Computed values

Q: What does SOGGA give for Rh₄Cu₂Ag₃ (space group Immm, #71) (remark: doubtful: it includes the strain energy of another functional's geometry)?
A: The energy of mixing ΔE_mix (reference states: Rh₄Cu₅ and Rh₄Ag₅, both in space group I4/mmm) is 36.16 meV atom⁻¹.